{"formula": "GaIn2Se3", "case": "isolated sheet", "xc": "rSCAN", "VBM depth below vacuum [eV]": 6.2}